* Sc3Ni3Si [C2/m, #12]: r2SCAN CIELAB lightness 79, a* 1, CIE 1976 b* coordinate 5, chroma in the CIE L*a*b* colour space 5